DFT results

Crystal & Symmetry & System & Theory & Result \\
\hline
Al1 O6 Pb2 Ta1 & Fm-3m, cubic & temperature: 300 & Boltzmann equation in r2SCAN & mean phonon Γ/ω (r2SCAN, 300 K) 11.2 % \\
Al3 Ga3 Os5 Ru4 Si9 & P-1, triclinic & temperature: 300 & Boltzmann equation in r2SCAN & mean phonon Γ/ω (r2SCAN, 300 K) 1.1 %; relative coherence contribution to the lattice thermal conductivity at 300 K (BTE, r2SCAN) 9.14 % \\
indium beta-alumina (InAl11O17) & - & temperature: 300 & Boltzmann equation in r2SCAN & mean phonon Γ/ω (r2SCAN, 300 K) 1.8 %; off-diagonal share of κ_lat at 300 K with the r2SCAN meta-GGA 13 % \\
rock-salt CdS & Fm-3m, cubic & temperature: 300 & Boltzmann equation in r2SCAN & mean phonon Γ/ω (r2SCAN, 300 K) 11.9 % \\
CdMn3SeS3 & P3m1 & temperature: 300 & Boltzmann equation in r2SCAN & mean phonon Γ/ω (r2SCAN, 300 K) 2.4 %; relative coherence contribution to the lattice thermal conductivity at 300 K (BTE, r2SCAN) 2.82 % \\
Cd1 Cu1 K1 Te2 & Pnma, orthorhombic & temperature: 300 & Boltzmann equation in r2SCAN & mean phonon Γ/ω (r2SCAN, 300 K) 11.8 % \\
Ba3 C6 Ni1 & P6_3/m, hexagonal & temperature: 300 & Boltzmann equation in r2SCAN & mean phonon Γ/ω (r2SCAN, 300 K) 30.4 % \\
Al1 In7 O12 & I4_1/acd, tetragonal & temperature: 300 & Boltzmann equation in r2SCAN & mean phonon Γ/ω (r2SCAN, 300 K) 15.6 % \\
Al2 Cs4 Hg3 In2 Te12 Zn1 & C2/c, monoclinic & temperature: 300 & Boltzmann equation in r2SCAN & mean phonon Γ/ω (r2SCAN, 300 K) 5.6 %; off-diagonal share of κ_lat at 300 K with the r2SCAN meta-GGA 46 % \\
Ba1 I4 Zn1 & P2_1/c, monoclinic & temperature: 300 & Boltzmann equation in r2SCAN & mean phonon Γ/ω (r2SCAN, 300 K) 9.3 % \\
Ag2 As2 O12 Si1 Th1 Zn2 & I4_1/acd, tetragonal & temperature: 300 & Boltzmann equation in r2SCAN & mean phonon Γ/ω (r2SCAN, 300 K) 3.8 %; relative coherence contribution to the lattice thermal conductivity at 300 K (BTE, r2SCAN) 38.56 % \\
Cs2 Li1 O4 Ta1 & Cmc2_1, orthorhombic & temperature: 300 & Boltzmann equation in r2SCAN & mean phonon Γ/ω (r2SCAN, 300 K) 14.2 % \\
Bi2 O12 Pb1 Si3 Th1 & P2_13, cubic & temperature: 300 & Boltzmann equation in r2SCAN & mean phonon Γ/ω (r2SCAN, 300 K) 9.0 % \\
Cl1 K1 & P6_3/mmc, hexagonal & temperature: 300 & Boltzmann equation in r2SCAN & mean phonon Γ/ω (r2SCAN, 300 K) 4.1 % \\
Ca2TaNbO4F2 & Pma2 & temperature: 300 & Boltzmann equation in r2SCAN & mean phonon Γ/ω (r2SCAN, 300 K) 0.9 %; relative coherence contribution to the lattice thermal conductivity at 300 K (BTE, r2SCAN) 5.35 % \\
As10 Be10 Mn4 Sr1 & C2/m, monoclinic & temperature: 300 & Boltzmann equation in r2SCAN & mean phonon Γ/ω (r2SCAN, 300 K) 2.6 % \\
Ce2 Nb3 S6 Se6 Ta3 & P-62m, hexagonal & temperature: 300 & Boltzmann equation in r2SCAN & mean phonon Γ/ω (r2SCAN, 300 K) 0.5 %; relative coherence contribution to the lattice thermal conductivity at 300 K (BTE, r2SCAN) 1.99 % \\
SrCaCo2N2 & Pmmm & temperature: 300 & Boltzmann equation in r2SCAN & mean phonon Γ/ω (r2SCAN, 300 K) 0.9 %; relative coherence contribution to the lattice thermal conductivity at 300 K (BTE, r2SCAN) 0.68 % \\
Cs2 Cu2 Ge1 Se4 & Ibam, orthorhombic & temperature: 300 & Boltzmann equation in r2SCAN & mean phonon Γ/ω (r2SCAN, 300 K) 15.7 % \\
Si13As9 & P2/m & temperature: 300 & Boltzmann equation in r2SCAN & mean phonon Γ/ω (r2SCAN, 300 K) 0.3 %; relative coherence contribution to the lattice thermal conductivity at 300 K (BTE, r2SCAN) 0.78 % \\
Be1 Nd2 O4 & Pna2_1, orthorhombic & temperature: 300 & Boltzmann equation in r2SCAN & mean phonon Γ/ω (r2SCAN, 300 K) 5.5 %; relative coherence contribution to the lattice thermal conductivity at 300 K (BTE, r2SCAN) 62.00 % \\
Bi2 Nb3 S12 Ta3 & P-62m, hexagonal & temperature: 300 & Boltzmann equation in r2SCAN & mean phonon Γ/ω (r2SCAN, 300 K) 0.6 %; relative coherence contribution to the lattice thermal conductivity at 300 K (BTE, r2SCAN) 2.36 % \\
Bi1 Nb3 Ni1 O13 Pb3 & P1, triclinic & temperature: 300 & Boltzmann equation in r2SCAN & mean phonon Γ/ω (r2SCAN, 300 K) 5.1 %; off-diagonal share of κ_lat at 300 K with the r2SCAN meta-GGA 55 % \\
Ag4 Hf3 S8 & P2_13, cubic & temperature: 300 & Boltzmann equation in r2SCAN & mean phonon Γ/ω (r2SCAN, 300 K) 14.9 % \\
K4Ga3AlO8 & Pca21 & temperature: 300 & Boltzmann equation in r2SCAN & mean phonon Γ/ω (r2SCAN, 300 K) 10.5 % \\
B1 O3 Sc1 & P2_1/c, monoclinic & temperature: 300 & Boltzmann equation in r2SCAN & mean phonon Γ/ω (r2SCAN, 300 K) 6.8 % \\
N2 W1 Zn1 & P6_3mc, hexagonal & temperature: 300 & Boltzmann equation in r2SCAN & mean phonon Γ/ω (r2SCAN, 300 K) 1.2 %; relative coherence contribution to the lattice thermal conductivity at 300 K (BTE, r2SCAN) 1.56 % \\
LuMn4CuBe9As10 & Cm & temperature: 300 & Boltzmann equation in r2SCAN & mean phonon Γ/ω (r2SCAN, 300 K) 2.4 %; relative coherence contribution to the lattice thermal conductivity at 300 K (BTE, r2SCAN) 19.69 % \\
Cs2Zn5As4 & Cmcm & temperature: 300 & Boltzmann equation in r2SCAN & mean phonon Γ/ω (r2SCAN, 300 K) 8.0 % \\
Pb8NiSi6O21 & R-3c & temperature: 300 & Boltzmann equation in r2SCAN & mean phonon Γ/ω (r2SCAN, 300 K) 6.4 %; off-diagonal share of κ_lat at 300 K with the r2SCAN meta-GGA 56 % \\
Bi2 Nb3 Ni1 O13 Pb1 Tl1 & P1, triclinic & temperature: 300 & Boltzmann equation in r2SCAN & mean phonon Γ/ω (r2SCAN, 300 K) 3.3 %; off-diagonal share of κ_lat at 300 K with the r2SCAN meta-GGA 31 % \\
Cd3 Cu9 S1 Sb3 Se12 Sn1 & R3, rhombohedral & temperature: 300 & Boltzmann equation in r2SCAN & mean phonon Γ/ω (r2SCAN, 300 K) 8.5 % \\